Computed values

When Ag10PtPd (C2/m) is calculated with r2SCAN, the mass density is 11.36 g/cc, the mean nearest-neighbor separation is 2.853 Å, the a-axis length is 8.177 Å, the cell parameter along the b axis is 8.144 Å, the c-axis lattice parameter is 6.398 Å and the β (conventional cell) is 108.6 °.
When Ca2Sr2BaO5 (C2/m) is calculated with r2SCAN, the mass density is 4.727 g/cc, the mean nearest-neighbor separation is 2.459 Å, the a-axis length is 12.06 Å, the cell parameter along the b axis is 3.574 Å, the c-axis lattice parameter is 8.841 Å and the β (conventional cell) is 119.4 °.